Computed values

PBEsol run on Pb2ZrSnO6 (space group Fm-3m), at 2.5 GPa finished: length of lattice vector a = 8.156 angstrom, density = 8.818 g/cm³, average nearest-neighbor distance = 2.201 angstrom, minimum first-shell distance around Sn = 2.028 angstrom, first-shell Sn bond distance (max.) = 2.028 angstrom, volume change = -1.422 %
r²SCAN run on MgInAlO4 (space group R3m), +2% uniaxial strain along [1-100], other dimensions held (remark: doubtful) finished: hole effective mass mh* harmonically averaged over directions = 2.772 m₀